Computed values

1. YNiAl$_{4}$Ge$_{2}$ [R-3m]: HSE ΔH$_{f}$ -0.57 eV/atom
2. ZrNi$_{2}$Sb [P6$_{3}$/mmc]: RPA@r²SCAN ΔH$_{f}$ -0.60 eV/atom
3. K3CuS2 [I41/amd]: PET-MAD-S 1.6 (machine-learned potential) ΔH$_{f}$ -1.10 eV/atom
4. MnFeSe$_{2}$F$_{2}$ [Pm]: r²SCAN-L (remark: doubtful: it includes the strain energy of another functional's geometry) ΔH$_{f}$ -1.17 eV/atom
5. Pb$_{4}$PtS$_{2}$Se$_{3}$ [R3m]: r²SCAN ΔH$_{f}$ -0.46 eV/atom
6. In$_{6}$Se$_{5}$ [C2/m]: PET-MAD-S 1.6 (machine-learned potential) ΔH$_{f}$ -0.44 eV/atom
7. HfZr$_{2}$GeO$_{8}$ [I4/mmm]: LAK (remark: doubtful: it includes the strain energy of another functional's geometry) ΔH$_{f}$ -3.05 eV/atom
8. WTiMoS6 [P3m1]: DFT-LDA (remark: doubtful: it includes the strain energy of another functional's geometry) ΔH$_{f}$ -1.23 eV/atom